DFT results

monochlorosilane in Cmc2<sub>1</sub> by r2SCAN+D4 -> theoretical density 1.38 g/cm³, E<sub>compound</sub> − E<sub>competing</sub> phases -7 meV atom⁻¹
Sr<sub>7</sub>CaYFe intermetallic in R-3m by DFT-r2SCAN -> theoretical density 2.72 g/cm³, cohesion energy 2.32 eV/atom
FeUN<sub>2</sub>Br<sub>2</sub> in Cmcm by r2SCAN+rVV10 -> theoretical density 6.90 g/cm³, E<sub>compound</sub> − E<sub>competing</sub> phases 181 meV atom⁻¹, cohesion energy 4.89 eV/atom, electronic density of states at the Fermi level N(E<sub>F</sub>) 0.28 per eV per atom
cesium cobalt trichloride in Pm-3m by r2SCAN+U+rVV10 -> theoretical density 4.05 g/cm³, E<sub>compound</sub> − E<sub>competing</sub> phases 37 meV atom⁻¹